Simulation summary

| crystal | case | theory | remark | change in transition-state energy from the clean surface, with both energies relative to the gas [eV] |
|---|---|---|---|---|
| surface reaction (CH3)2NNH2(ads) → N(CH3)2(ads) + NH2(ads) on NH-covered Ru(0001) (9.8 NH per nm²) | 1.02 nm² cell | RPBE//rev-vdW-DF2 | the layer rearranges into a higher form than its reference, and a lower one may exist; it binds differently on the clean surface | 1.92 |